compound & case & theory & remark & TS energy shift, covered minus clean surface, gas-referenced [eV] \\
\hline
reaction SiH3N(CH3)2* → N(CH3)2* + SiH3* on Si-terminated CoSi2(111) precovered with 3.4 (EtCp) per nm² & cell cross-section 1.49 nm^2 & optB88-vdW//rev-vdW-DF2 & the same calculation in rev-vdW-DF2 missed its lab check on clean surfaces' barriers; the layer has a lower arrangement that the search missed; it binds differently on the clean surface; the clean surface's cell may differ in width; the clean surface's value is doubtful & 1.12 \\
CH₃CH(CH₃)OH* dissociating to CH₃C(CH₃)OH* + H* on Ru(0001) at 1.9 chd/nm² & 1.59 nm² cell, chd: 1,3-cyclohexadiene & RPBE//rev-vdW-DF2 & the clean surface's cell may differ in width & 0.33 \\
the reaction Rh(CH2CHCH2)(CO)2* → Rh(CH2CHCH2)(CO)* + CO* on Rh(211) precovered with 7.5 O per nm² & 1.07 nm² cell & rev-vdW-DF2 & this method missed its lab check on clean surfaces' barriers; the layer rearranges into a higher form than its reference, and a lower one may exist; it binds differently on the clean surface & 2.07 \\
elementary step Al(CH₃)₂Cl* ⟶ Al(CH₃)Cl* + CH₃* on Al₃Ta(110) (Al termination) precovered with 8.6 CH₃O/nm² & cell cross-section 1.4 nm^2 & r2SCAN+rVV10//rev-vdW-DF2 & the same calculation in rev-vdW-DF2 missed its lab check on clean surfaces' barriers; the layer has a lower arrangement that the search missed; the surface itself rearranges; the layer rearranges into a higher form than its reference, and a lower one may exist; the clean surface was searched harder than the layer; it binds differently on the clean surface; the clean surface's value is doubtful & 2.45 \\
the reaction Si3H8* + F* → SiH3SiH2SiH2* + HF* on Si-terminated TaSi2(10-12) precovered with 15.7 F per nm² & 1.53 nm² cell & rev-vdW-DF2 & this method missed its lab check on clean surfaces' barriers; the layer has a lower arrangement that the search missed; the barrier may be far too high, as the path may not begin at the reactant's lowest pose; the surface itself rearranges; the layer rearranges into a higher form than its reference, and a lower one may exist; the search may have missed a lower arrangement of the layer; may include a further rebuilding of the surface; the clean surface was searched harder than the layer; it binds differently on the clean surface; the clean surface's value is doubtful & 1.61 \\
the reaction Ni(dmap)2* → Ni(dmap)* + dmap* on Ni/Si-terminated NiSi(111) precovered with 2.6 H per nm² & 1.54 nm² cell, dmap: 1-dimethylamino-2-propoxide & optB88-vdW//rev-vdW-DF2 & the same calculation in rev-vdW-DF2 missed its lab check on clean surfaces' barriers; the clean surface was searched harder than the layer & 0.78 \\
reaction AlH3(N(CH3)3)* → AlH2(N(CH3)3)* + H* on Al-terminated Al3Ti(110) precovered with 7.1 Br per nm² & cell cross-section 1.4 nm^2 & rev-vdW-DF2 & this method missed its lab check on clean surfaces' barriers; the layer has a lower arrangement that the search missed; the surface itself rearranges; the layer rearranges into a higher form than its reference, and a lower one may exist; the search may have missed a lower arrangement of the layer; may include a further rebuilding of the surface; it binds differently on the clean surface & 0.51 \\
MoOCl₄(ads) → MoOCl₃(ads) + Cl(ads) on MoSi₂(112) (tetragonal, Si termination, I precoverage 5.6 nm⁻²) & cell cross-section 1.24 nm^2 & RPBE//rev-vdW-DF2 & the surface itself rearranges; the layer rearranges into a higher form than its reference, and a lower one may exist; the search may have missed a lower arrangement of the layer; it binds differently on the clean surface & 2.32 \\
reaction Ni(CH2CHCH2)(Cp)* → Ni(Cp)* + CH2CHCH2* on Al/Ni-terminated NiAl(110) precovered with 12.8 Al per nm² & cell cross-section 0.94 nm^2 & optB88-vdW//rev-vdW-DF2 & the same calculation in rev-vdW-DF2 missed its lab check on clean surfaces' barriers; the barrier may be far too high, as the path may not begin at the reactant's lowest pose; the surface itself rearranges; it binds differently on the clean surface; the clean surface's value is doubtful & -1.19 \\
surface step Al(CH₃)₂Cl(ads) → Al(CH₃)Cl(ads) + CH₃(ads) on Al/Co-terminated CoAl(110) with a preadsorbed CO coverage of 6.6 nm⁻² & cell cross-section 0.91 nm^2 & optB88-vdW//rev-vdW-DF2 & the same calculation in rev-vdW-DF2 missed its lab check on clean surfaces' barriers; the saddle has no imaginary mode on a rigid slab; the layer rearranges into a higher form than its reference, and a lower one may exist; it binds differently on the clean surface & 0.52 \\
the reaction Si2H6* → 2 SiH3* on Ru/Si-terminated CsCl-type RuSi(110) precovered with 14.4 Si per nm² & 0.97 nm² cell & RPBE//rev-vdW-DF2 & the surface itself rearranges; it binds differently on the clean surface & 2.37 \\
reaction Pt(CH3)2(CO)2* → Pt(CH3)(CO)2* + CH3* on Si-terminated PtSi(011) (axes b < a < c) precovered with 5.7 I per nm² & cell cross-section 1.58 nm^2 & rev-vdW-DF2 & this method missed its lab check on clean surfaces' barriers; the surface itself rearranges; the layer rearranges into a higher form than its reference, and a lower one may exist; it binds differently on the clean surface & 2.35 \\